formula & symmetry & method & remark & result \\
\hline
Li2SeO4·H2O & P21 & hybrid DFT (HSE06) & - & theoretical min. direct gap 6.44 eV; theoretical band-gap energy (incl. SOC) 6.44 eV \\
MgMnO(AsO4) & #19 & r2SCAN+U & - & theoretical min. direct gap 1.51 eV \\
Cs3ScV2O8 & #164 & hybrid DFT (HSE06) & - & theoretical min. direct gap 4.80 eV; theoretical band-gap energy (incl. SOC) 4.69 eV \\
Na3Sr2EuBiP2 & #38 & hybrid DFT (HSE06) & - & theoretical min. direct gap 1.03 eV \\
Cs2S2 & #92 & hybrid DFT (HSE06) & - & theoretical min. direct gap 3.21 eV; theoretical band-gap energy (incl. SOC) 3.15 eV \\
Na3Mg2NpS6 & C2/m & hybrid DFT (HSE06) & - & theoretical min. direct gap 2.12 eV \\
Ge2ON2 & #36 & hybrid DFT (HSE06) & - & theoretical min. direct gap 4.56 eV; theoretical band-gap energy (incl. SOC) 4.43 eV \\
Sr3B2Se6 & #15 & r2SCAN+rVV10 & - & theoretical min. direct gap 2.19 eV \\
Li7N2Br & #65 & DFT (r2SCAN) & - & theoretical min. direct gap 2.42 eV \\
LiNiUSe3 & #11 & hybrid DFT (HSE06) & - & theoretical min. direct gap 1.10 eV \\
C4H7NO6 & #14 & hybrid DFT (HSE06) & - & theoretical min. direct gap 5.27 eV; theoretical band-gap energy (incl. SOC) 5.06 eV \\
AlTiTaO6 & #102 & hybrid DFT (HSE06) & - & theoretical min. direct gap 3.67 eV; theoretical band-gap energy (incl. SOC) 3.67 eV; theoretical direct gap E_g,dir with spin-orbit coupling included 3.67 eV \\
Ta2Rh2InSb & #122 & hybrid DFT (HSE06) & - & theoretical min. direct gap 1.33 eV; theoretical band-gap energy (incl. SOC) 1.21 eV; theoretical direct gap E_g,dir with spin-orbit coupling included 1.21 eV \\
Cu4P3Se4 & #2 & hybrid DFT (HSE06) & - & theoretical min. direct gap 1.91 eV; theoretical band-gap energy (incl. SOC) 1.69 eV \\
HTeO3 & Pna21 & hybrid DFT (HSE06) & - & theoretical min. direct gap 3.99 eV; theoretical band-gap energy (incl. SOC) 3.95 eV; theoretical direct gap E_g,dir with spin-orbit coupling included 4.00 eV \\
In2HfF11 & Ibam & hybrid DFT (HSE06) & - & theoretical min. direct gap 3.02 eV; theoretical band-gap energy (incl. SOC) 3.00 eV \\
CaInAlF6 & #149 & hybrid DFT (HSE06) & - & theoretical min. direct gap 5.26 eV; theoretical band-gap energy (incl. SOC) 5.08 eV \\
C6H12N2O4Pd & #2 & hybrid DFT (HSE06) & - & theoretical min. direct gap 4.86 eV; theoretical band-gap energy (incl. SOC) 4.81 eV \\
Rb2MoF7 & #31 & r2SCAN+U & - & theoretical min. direct gap 1.76 eV \\
AgNi3O2F6 & #164 & hybrid DFT (HSE06) & - & theoretical min. direct gap 0.67 eV \\
BiCrUO6 & #163 & hybrid DFT (HSE06) & - & theoretical min. direct gap 3.05 eV; theoretical band-gap energy (incl. SOC) 2.85 eV \\
Cs3Ag2PdF9 & P-3m1 & hybrid DFT (HSE06) & - & theoretical min. direct gap 0.62 eV; theoretical band-gap energy (incl. SOC) 0.61 eV; theoretical direct gap E_g,dir with spin-orbit coupling included 0.61 eV \\
Ba3TbInS6 & #167 & r2SCAN+rVV10 & 4f levels left out & theoretical min. direct gap 3.03 eV \\
Na5OsO4N & Cmcm & hybrid DFT (HSE06) & - & theoretical min. direct gap 2.59 eV; theoretical band-gap energy (incl. SOC) 2.52 eV; theoretical direct gap E_g,dir with spin-orbit coupling included 2.60 eV \\